Computed values

We ran LDA on an ultrathin sheet of InGa5Te6 and found that its ionisation energy is 5.0 eV. We ran PBEsol on an ultrathin sheet of CdSeMoO6 (strained +0.5% along both in-plane axes) and found that its ionisation energy is 8.5 eV. When an ultrathin sheet of AgInI2 (uniaxial ε = +0.8% along the shortest lattice translation) is calculated with HSE06@PBE, the ionisation energy is 6.0 eV. When a sheet of SbScSeTe2 is calculated with PBE (remark: doubtful), the ionisation energy is 4.4 eV. We ran LAK on a sheet of In6TeS2Se3 (remark: doubtful) and found that its ionisation energy is 6.2 eV. When a sheet of MnBiSbTe4 is calculated with MS2, the ionisation energy is 4.7 eV. We ran r²SCAN on a sheet of Cu2WS4 and found that its ionisation energy is 5.9 eV. We ran HSE06 on a sheet of ScGe2SbS5 (-1% biaxial strain in its plane) (remark: doubtful) and found that its ionisation energy is 6.5 eV. We ran revPBE on an ultrathin sheet of Bi2As2SeS3Te2 (in the unit cell of Bi2Sb2SeS3Te2) (remark: doubtful) and found that its ionisation energy is 5.8 eV. When an ultrathin sheet of SnZnSSe is calculated with PBE (remark: doubtful: it relaxed to a cell whose proportions differ from the given one's by over 8%), the ionisation energy is 5.4 eV. We ran HSE06 on an ultrathin sheet of Bi2ScSbTe6 (remark: doubtful) and found that its ionisation energy is 5.8 eV. We ran PBEsol on an ultrathin sheet of GST124 (in the unit cell of SnSb2Te4) and found that its ionisation energy is 5.0 eV. When a sheet of SnGeBi4Te8 is calculated with r²SCAN, the ionisation energy is 5.1 eV. We ran PBE on an ultrathin sheet of BiSbSe3 (strained -2% along both in-plane axes) and found that its ionisation energy is 5.5 eV. When a sheet of Bi2Te2S (+3.6% uniaxial strain along a shortest lattice vector, other dimensions held) is calculated with PBE, the ionisation energy is 5.6 eV. We ran HSE06@PBE on an ultrathin sheet of gallium(II) telluride and found that its ionisation energy is 5.7 eV. When an ultrathin sheet of Ti3SnS8 (in the unit cell of Zr3SnS8) is calculated with r²SCAN, the ionisation energy is 6.9 eV. We ran SCAN on an ultrathin sheet of WMoS4 (in the unit cell of WMoSe4) and found that its ionisation energy is 5.8 eV. We ran PBE0@PBE on a sheet of SnS2 (+3% biaxial strain in its plane) and found that its ionisation energy is 7.9 eV. We ran PBE on a sheet of Hf3TiSSe7 and found that its ionisation energy is 5.6 eV. When a sheet of AsP (+1.5% biaxial strain in its plane) is calculated with rSCAN, the ionisation energy is 4.9 eV. We ran PBEsol on a sheet of MoSeTe (remark: doubtful) and found that its ionisation energy is 5.5 eV. We ran revPBE+D3 on an ultrathin sheet of In3GaSe4 (strained +2% along both in-plane axes) (remark: doubtful) and found that its ionisation energy is 5.5 eV. We ran r²SCAN on an ultrathin sheet of HfSSe (strained +1% along both in-plane axes) (remark: doubtful) and found that its ionisation energy is 6.2 eV. When an ultrathin sheet of antimony(III) sulfide (strained +0.5% along both in-plane axes) is calculated with PBEsol+D3, the ionisation energy is 5.9 eV. When an ultrathin sheet of SnBiSbTe4 (εyy = +3%, other strain components zero, y in-plane and ⊥ shortest lattice vector) is calculated with LDA, the ionisation energy is 5.3 eV. We ran PBEsol on an ultrathin sheet of WMoSe4 and found that its ionisation energy is 5.2 eV. We ran LDA on a sheet of AuBr and found that its ionisation energy is 5.2 eV. We ran rev-vdW-DF2 on a sheet of ZnAl2S4 and found that its ionisation energy is 5.1 eV. When an ultrathin sheet of germanium monoselenide is calculated with PBE, the ionisation energy is 4.5 eV. We ran PBE+D3 on a sheet of SnSSe (+3% biaxial strain in its plane) (remark: doubtful) and found that its ionisation energy is 6.4 eV. When an ultrathin sheet of WMoTe4 is calculated with HSE06@PBE, the ionisation energy is 4.9 eV.